Computed values

formula, space group, case, method, remark, heat of formation [eV atom⁻¹]
MgCd3Se2Te2, P3m1, -, LDA, -, -0.55
Ta4Sr2PbBa5O18, P-6, -, GGA-PBEsol, -, -2.93
AuGeSiP3, Cm, -, LDA, doubtful: it includes the strain energy of another functional's geometry, -0.10
PtTa, P4/mmm, -, BEEF-vdW, -, -0.59
AlRu3Ti2, P4/mmm, -, MS-PBEl, -, -0.84
BaSrO4, Pmmm, 1 + 1 superlattice, LDA, -, -2.24
Ga2In2PSb3, R3m, -, GGA-PBEsol, -, -0.11
Y2Zn, I4/mcm, -, LDA, doubtful: it includes the strain energy of another functional's geometry, -0.10